Simulation summary

Fe3Rh2Ir3 in P4/mmm, #123, (102) facet by r2SCAN -> workfunction 4.52 eV
Cs4BiSb3 in P-1, #2 by Boltzmann equation in r2SCAN -> fraction of the phonon thermal conductivity carried by interband tunneling at 300 K (r2SCAN BTE) 21.00 %, r2SCAN Boltzmann-transport lattice thermal conductivity anisotropy (highest/lowest direction) at 300 K 1.75, lattice contribution to the thermal conductivity along the least conducting axis at 300 K, calculated by solving the BTE with the r²SCAN functional 0.25 W/m·K, mean relative spectral width of the phonon modes at 300 K from Boltzmann transport theory at the r²SCAN level 5.00 %, lattice thermal conductivity (κ_xx + κ_yy + κ_zz)/3 at 300 K in r2SCAN 0.34 W/m·K